DFT results

We ran TPSS on Hf₂RhAl₃ (#166) and found that its density of states within about 0.4 eV of the Fermi level is 0.767 states/eV per atom.

We ran r²SCAN on the (11-20) surface of Lu2O2Se (P63/mmc) (5.6 Å film) and found that its surface energy is 1.19 J/m².

We ran HSE06 on a neutral Li interstitial in ordered Sr₀.₂Ca₀.₈S (#12) (30-atom supercell) and found that its calculated widest gap near the Fermi level is 3.416 eV and its calculated gap between filled and empty levels is 0.000 eV.

We ran PET-OMAD-S (machine-learned potential) on a neutral Rh vacancy in ScRhGaAl4 (P4/mmm) (28-atom cell, from the pure elements) and found that its formation energy is 3.45 eV.